Computed values

## SrZn₂Ge₂ (I4/mmm, no. 139)
PBEsol results
density of states within about 0.2 eV of the Fermi energy: 0.230 states/eV per atom